Crystal & Symmetry & System & experiment & Theory & Remark & Result \\
\hline
GaAlSbAs & R3m & (11-20) surface, 4.2 Å film & - & DFT (LDA) & - & electron affinity 3.7 eV \\
Ba₂RuSnO₆ & Fm3̄m & - & - & DFT-PBE & - & atomic volume 14 A^3/atom \\
tetragonal Cs$_{2}$AgInBr$_{2}$Cl$_{4}$ & I4/mmm & - & - & DFT-PBEsol & - & hole effective mass (harmonic mean over directions) 0.516 m₀; Hill shear modulus 11.59 GPa; isotropic Young's modulus in the Voigt–Reuss–Hill (VRH) scheme 30.86 GPa; highest Γ-point phonon frequency of the simulation cell 243.9 1/cm; VRH Poisson's ratio 0.331; polycrystalline longitudinal sound velocity 3.214 km s⁻¹ \\
orthorhombic CdZn$_{2}$S$_{2}$Se (100) surface & Imm2 & thickness t = 3.9 Å & - & AM05 & - & electron affinity 3.1 eV \\
δ′-NbN & P63/mmc & (10-10) surface, 7.5 Å film & bulk NbN (δ, cubic, Fm-3m): band gap 0 eV (a metal, no gap) & WC & - & computed E$_{gap}$ 0.0 eV \\
GaAlAs$_{2}$ & - & slab model of the (11-20) surface, t$_{film}$ ≈ 8 Å, surface ∥ parent {110}_cubic, outermost As → P & - & DFT-PBEsol & - & mean nearest-neighbour distance 2.375 Å; thickness between the outermost atoms 6.229 Å; d$_{NN}$ between a substituted site and the rest of the film 2.353 Å \\
trigonal InAlN$_{2}$ (11-20) surface & P3m1 & thickness t = 6.6 Å & - & HSE06@PBE & - & VBM depth below vacuum 6.2 eV \\
tetragonal LiTiO$_{2}$ & I4$_{1}$/amd & - & - & DFT-r2SCAN & - & N(E) within ~0.4 eV of E$_{F}$ 0.310 states/eV per atom \\
monoclinic CsSrBr$_{2}$Cl & Pm & - & - & PET-MAD-S 1.6 (machine-learned potential) & - & incompressibility 17 GPa \\
monoclinic Ga$_{5}$As$_{3}$Sb$_{2}$ (010) surface & Cm & thickness t = 8.4 Å & - & PBE+D3(BJ) & doubtful: it includes the strain energy of another functional's geometry & surface formation energy 0.7 J/m² \\
monoclinic Pt$_{3}$PdGe$_{2}$Si$_{2}$ & Pm & - & - & DFT (LDA) & - & N(E) within ~0.4 eV of E$_{F}$ 0.270 states/eV per atom \\
WMo2ReSe8 & Pmm2 & neutral Se vacancy (next to 1 Mo and 2 W), 24-atom cell & - & rev-vdW-DF2 & - & N(E) within ~0.4 eV of E$_{F}$ 0.295 states/eV per atom \\
monoclinic Bi$_{2}$Sb$_{2}$Se$_{3}$Te$_{3}$ & Cm & ultrathin sheet, 1 layer thick & - & RPBE+D3 & doubtful & VBM depth below vacuum 5.5 eV \\
rhombohedral Zn$_{5}$CdS$_{2}$Se$_{4}$ & R3 & - & - & DFT-r2SCAN & - & atomic volume 23 A^3/atom \\
Si$_{3}$H & - & ultrathin sheet, fluorine replacing the outermost hydrogen & - & DFT-PBEsol & - & electron affinity 5.8 eV \\
A15 V$_{3}$Al & - & Ga atom occupying an Al lattice site, with 25% gallium & - & DFT-PBEsol & doubtful & N(E) within ~0.4 eV of E$_{F}$ 1.475 states/eV per atom; spin polarization ratio near the Fermi energy -3.14 %; total magnetic moment per cell 1.889 Bohr magnetons \\